crystal; symmetry; case; theory; remark; result
4H-silicon carbide; -; complex of H in an interstitial position and a P-for-Si substitution, quasi-cubic (k) Si site, total magnetic moment 0 μB for q = +2 and 1 μB for q = +1, metastable configuration for q = +1; r2SCAN; "one charge is never the lowest (negative U); it has rearranged away from the named sites; the pair isn't bound at some charges; such values missed their lab check"; reorganisation energy λ for q = +2, starting at the q = +1 equilibrium geometry 0.75 eV
InGaZnO4 (IGZO); P2/m; S-for-O substitution, cation-ordered structure, O site coordinated by 2 Ga + 2 Zn, average distance 2.03 Å, total magnetic moment 1 μB for q = +1 and 0 μB for q = 0, metastable configuration for q = 0; DD-r²SCAN; "one charge is never the lowest (negative U); such values missed their lab check"; "reorganisation energy λ for q = +1, starting at the q = 0 equilibrium geometry 0.72 eV; Huang-Rhys parameter for charge state +1, from the relaxed geometry of charge state 0 22; ħΩ (charge +1, +1/0 configuration coordinate) 25 meV; reorganisation energy λ for q = 0, starting at the q = +1 equilibrium geometry 0.85 eV; Huang-Rhys parameter for charge state 0, from the relaxed geometry of charge state +1 26; ħΩ (charge 0, +1/0 configuration coordinate) 27 meV"
hexagonal gallium nitride; -; complex of a Ga vacancy and an As-for-N substitution, spin-polarized, total moment 1 μB at charge state 0 and 0 μB at charge state -1; HISS; "the same atoms are lower as another defect; it has rearranged away from the named sites; one charge is never the lowest (negative U); such values missed their lab check"; "reorganisation energy λ for q = 0, starting at the q = -1 equilibrium geometry 1.61 eV; reorganisation energy λ for q = -1, starting at the q = 0 equilibrium geometry 1.38 eV"
monoclinic hafnium oxide; P21/c; complex of an O vacancy and a Zr-for-Hf substitution, O site surrounded by 4 Hf atoms averaging 2.20 Å away, m_tot(q = 0) = 0 μB, m_tot(q = -1) = 1 μB; r2SCAN; "from an extrapolated curve; such values missed their lab check"; "reorganisation energy λ for q = -1, starting at the q = 0 equilibrium geometry 0.64 eV; Huang-Rhys parameter for charge state -1, from the relaxed geometry of charge state 0 15"
wurtzite AlN; P63mc; Si on N's site, net spin 0 μB at charge +5 and 1 μB at charge +4, in a metastable form at charge +4; HSE06; "the same atoms are lower as another defect; it has rearranged away from the named sites; one charge is never the lowest (negative U); an unsure charge correction; such values missed their lab check"; "reorganisation energy λ for q = +5, starting at the q = +4 equilibrium geometry 2.16 eV; reorganisation energy λ for q = +4, starting at the q = +5 equilibrium geometry 1.38 eV"
diamond cubic silicon; -; complex of a Si vacancy and Zn at a substitutional site, spin-polarized, total moment 0 μB at charge state 0 and 1 μB at charge state -1; HISS; "it has rearranged away from the named sites; such values missed their lab check"; "reorganisation energy λ for q = 0, starting at the q = -1 equilibrium geometry 0.10 eV; reorganisation energy λ for q = -1, starting at the q = 0 equilibrium geometry 0.32 eV"
beta-silicon nitride; P63/m; As-for-N substitution, N site surrounded by 3 Si atoms averaging 1.73 Å away, m_tot(q = +2) = 0 μB, m_tot(q = +1) = 1 μB; r2SCAN; "one charge is never the lowest (negative U); such values missed their lab check"; "reorganisation energy λ for q = +2, starting at the q = +1 equilibrium geometry 1.08 eV; Huang-Rhys parameter for charge state +2, from the relaxed geometry of charge state +1 26; ħΩ (charge +2, +2/+1 configuration coordinate) 36 meV; reorganisation energy λ for q = +1, starting at the q = +2 equilibrium geometry 1.77 eV; Huang-Rhys parameter for charge state +1, from the relaxed geometry of charge state +2 67; ħΩ (charge +1, +2/+1 configuration coordinate) 24 meV"
HfZrO4 (HZO); Pc; W-for-Hf substitution, spin-polarized, total moment 1 μB at charge state -3 and 0 μB at charge state -4; r2SCAN; "a lower electronic state was found; one charge would lose its carrier to a band; such values missed their lab check"; "reorganisation energy λ for q = -3, starting at the q = -4 equilibrium geometry 1.10 eV; Huang-Rhys parameter for charge state -3, from the relaxed geometry of charge state -4 50; ħΩ (charge -3, -3/-4 configuration coordinate) 18 meV; reorganisation energy λ for q = -4, starting at the q = -3 equilibrium geometry 0.64 eV; Huang-Rhys parameter for charge state -4, from the relaxed geometry of charge state -3 28; ħΩ (charge -4, -3/-4 configuration coordinate) 14 meV"
α-quartz SiO2; P3221; interstitial Ir, net spin 0 μB at charge -1 and 1 μB at charge -2, in a metastable form at charge -2; HSE06; "from an extrapolated curve; such values missed their lab check"; reorganisation energy λ for q = -2, starting at the q = -1 equilibrium geometry 2.73 eV
alpha-alumina; R-3c; Al vacancy, net magnetization 2 μB (q = +1), 3 μB (q = 0), metastable geometry for q = +1; r2SCAN; "may be a broken-symmetry spin state; the spin is unsure; such values missed their lab check"; "reorganisation energy λ for q = +1, starting at the q = 0 equilibrium geometry 0.61 eV; Huang-Rhys parameter for charge state +1, from the relaxed geometry of charge state 0 8.4; ħΩ (charge +1, +1/0 configuration coordinate) 44 meV; reorganisation energy λ for q = 0, starting at the q = +1 equilibrium geometry 0.70 eV; Huang-Rhys parameter for charge state 0, from the relaxed geometry of charge state +1 10; ħΩ (charge 0, +1/0 configuration coordinate) 48 meV"
monoclinic gallium oxide; -; As-for-O substitution, oxygen site having 4 gallium neighbours, mean distance 2.01 Å, excess of spin-up over spin-down worth 0 μB at charge +3 and 1 μB at charge +2, charge +2 relaxed to a metastable form; DD-r²SCAN; "it has rearranged away from the named sites; one charge is never the lowest (negative U); such values missed their lab check"; "reorganisation energy λ for q = +3, starting at the q = +2 equilibrium geometry 2.05 eV; Huang-Rhys parameter for charge state +3, from the relaxed geometry of charge state +2 57; ħΩ (charge +3, +3/+2 configuration coordinate) 33 meV; ħΩ (charge +2, +3/+2 configuration coordinate) 35 meV"
MgO; Fm-3m; S on O's site, net spin 0 μB at charge +2 and 1 μB at charge +1; HSE06; such values missed their lab check; reorganisation energy λ for q = +1, starting at the q = +2 equilibrium geometry 3.57 eV